Calculated properties

the gas-phase reaction AlMe2(NH2) → AlMe(NH2) + Me was studied in a collision-limit estimate on r²SCAN-D4//PBE0-D3(BJ) (remark: not checked against measurements), where its log10 k_∞ (s⁻¹), upper bound, 200 °C equals -17.3, its log10 k_∞ (s⁻¹), upper bound, 300 °C equals -11.0 and its log10 k_∞ (s⁻¹), upper bound, 400 °C equals -6.7.